LuGe2TaO6 in P4/mmm, constrained to the TiGe2TaO6 lattice
functional: GGA-PBEsol
mean distance to the closest neighbouring atom: 2.064 angstrom
average of the 6 shortest interatomic distances from the Lu site: 1.989 angstrom

WTaTe4 (tungsten tantalum telluride), freestanding sheet, biaxial strain ε∥ = -1.5%
functional: GGA-PBE
mean distance to the closest neighbouring atom: 2.782 angstrom
distance between the outermost atomic planes: 4.338 angstrom
shortest Ta nearest-neighbour distance: 2.768 angstrom
maximum first-shell Ta–neighbour separation r_max: 2.904 angstrom

CaYPS in P4/mmm, constrained to the CaYAsS lattice
functional: GGA-PBEsol
mean distance to the closest neighbouring atom: 2.848 angstrom
average of the 6 shortest interatomic distances from the P site: 2.849 angstrom

ScNbSi (scandium niobium silicide) in Fmmm, shear strain of +2.25% between the [001] and [010] directions
functional: r²SCAN
mean distance to the closest neighbouring atom: 2.680 angstrom
shortest Nb nearest-neighbour distance: 2.694 angstrom
maximum first-shell Nb–neighbour separation r_max: 3.559 angstrom